DFT results

Crystal  Symmetry  Case  Theory  Volume per atom [Å^3/atom]
ordered MoSe0.5Te1.5  P3m1, no. 156  at 2 GPa  rev-vdW-DF2  23.0
AuIn4NiSn4  C2, no. 5  -  DFT-PBE  24.5